IrB2 (space group Pmmn) / DFT (LDA) / density of states within about 0.2 eV of the Fermi level: 0.271 states/eV per atom
AgInSe2 (space group R-3m), scandium-for-indium substitution, 1/7 substitution / TM (remark: doubtful: it includes the strain energy of another functional's geometry) / substitution energy: -2.79 eV
Na2MgSnSe4 (space group I-4), (100) face, 10.3 Å thick film / DFT (PBEsol) / electron affinity: 4.11 eV
MgY4Zn2Al (space group R-3m), (10-10) face, 5.9 Å thick film / DFT (PBEsol) / surface energy: 1.25 J/m²
Ni6In2SnSb (space group P-6m2), (11-20) surface, 6.2 Å film / DFT (r2SCAN) / mean distance to the nearest neighbour: 2.477 Å / distance between the film's outermost nuclei: 4.483 Å / shortest distance between two atoms: 2.401 Å
CdHg2S2Se (space group Cmc21), (010) surface, 3.6 Å film / SG4 / theoretical smallest direct gap: 1.264 eV
Co4CdSi3 (space group R3) / PBEsol+DMFT / largest lasting moment of a d shell in the paramagnet: 0.262 μB / largest instantaneous moment of a d shell: 1.353 μB / mass enhancement of the quasiparticles: 1.462
CaPtAs (space group P-6m2), neutral arsenic-site vacancy, 24-atom cell, chemical potentials of the pure elements / AM05 (remark: doubtful: it includes the strain energy of another functional's geometry) / defect formation energy: 3.09 eV
zinc-blende BeS (space group F-43m), ruthenium-for-beryllium substitution, 1/27 substitution / DFT (r2SCAN) / net spin moment of the cell: 2 μB / largest spin moment on one atom: 1.183 μB
Sr2Ag (space group C2/m), K substituting for Sr (3-fold site), 1 in 24 / BEEF-vdW (remark: doubtful: it includes the strain energy of another functional's geometry) / substitution energy: 0.54 eV
In2Ga2AsSb3 (space group Amm2) / SCAN+rVV10 / energy of formation: -0.15 eV per atom
LaZrTe3 (space group C2/m) / r2SCAN+SOC / density of states within about 0.4 eV of the Fermi level: 0.527 states/eV per atom
Y2ScZn (space group P4mm), (110) face, 9.7 Å thick film / HISS / theoretical band gap: 0.00 eV
Zr2Pd3NiAl2 (space group P3m1), neutral nickel-site vacancy, 32-atom cell, chemical potentials of the pure elements / hybrid DFT (HSE06) (remark: doubtful: it includes the strain energy of another functional's geometry) / defect formation energy: 2.15 eV
KLi2Sb (space group Pmmn) / HISS+SOC / mean electron mass: 0.30 electron masses
PbO2, (110)-oriented film, approx. thickness 9 Å, S instead of the outermost O / DFT (PBEsol) / mean distance to the nearest neighbour: 2.142 Å / height between the outermost atoms: 9.774 Å / distance from a replaced site to the nearest atom of the rest of the film: 2.446 Å
Sn3GeSi2 (space group Cm), neutral Ge-on-Sn antisite (next to 1 Ge and 3 Sn), 36-atom cell, from the pure elements / PET-OMAD-S (machine-learned potential) / defect formation energy: 0.00 eV
BaZnAl3 (space group I-4m2) / MS0 / density of states within about 0.2 eV of the Fermi level: 0.331 states/eV per atom
V2GeO6 (space group C2/m), (100) face, 20.6 Å thick film / hybrid DFT (HSE06) (remark: doubtful: it includes the strain energy of another functional's geometry) / surface energy: 0.58 J/m²
CuBC4N4 (space group P-43m), selenium-for-nitrogen substitution, x_Se = 12.5% / hybrid DFT (HSE06) / net spin moment of the cell: 1 μB / largest spin moment on one atom: 0.375 μB
Au3In4Bi3 (space group P3m1), zinc-for-gold substitution (next to 3 Au and 4 In), 1/9 substitution / DFT (r2SCAN) / density of states within about 0.4 eV of the Fermi level: 0.381 states/eV per atom
ZrNbTe4 (space group P-3m1), V substituting for Nb, 1 in 4 / rVV10 / substitution energy: 0.27 eV
Cu2ZnBr4 (space group I-42m), (101) face, 10.0 Å thick film / MACE-MPA-0 (machine-learned potential) / surface energy: 0.04 J/m²
β-W, substitutional lutetium dopant (12-fold site), 1/32 substitution / HISS / density of states within about 0.4 eV of the Fermi level: 0.372 states/eV per atom